Computed values

According to optB88-vdW//rev-vdW-DF2, the Mo(NH2)Cl(a) + H(a) → Mo(NH2)(a) + HCl(a) step on a β-Mo2N(001) slab with both Mo and N in the terminating layer (remark: this method puts whole depositions too far uphill; the program warned about an electronic state) has a surface reaction energy ΔE, each adsorbate in its own cell of 2.68 eV. At the RPBE//rev-vdW-DF2 level, the reaction CCCCC* → CCCC* + C* on Si-terminated IrSi(011) (axes b < a < c) shows an Ea from the adsorbed reactant of 1.30 eV. At the HSE06 (partly with r2SCAN force constants) + T-matrix and Boltzmann transport level, a substitutional Zn impurity at the C site in 4H-SiC (4H polytype, hexagonal (h) C site, neutral, 2 unpaired electrons, 1e20 defects/cm³, 300 K, relaxation-time approximation) (remark: the same calculation in r2SCAN missed its lab check; leaves out scattering by the defect's spin or reorientation; may not be converged in the phonon mesh; from a small supercell, whose images affect the defect strongly) shows a cut-off frequency below which phonon modes account for 50% of the lattice heat conduction of 2.1 THz and a mean free path below which phonons carry 50% of the heat of 1500 nm. At the hybrid DFT (HSE06) level, C on Si's site next to C on Si's site in β-Si3N4 (P63/m) (charge -1, spin 1/2, about C1 symmetry, nucleus: Si with 4 N at 1.72 to 1.74 Å, 2.58 Å from the atom with the most spin) (remark: this charge is never the stable one; the isotropic part lacks core polarization) shows a weakest principal silicon-29 hyperfine coupling of -76.4 MHz, a middle principal silicon-29 HFC value by magnitude of -76.7 MHz and a ²⁹Si HF tensor principal value Aii (largest in magnitude) of -89.8 MHz.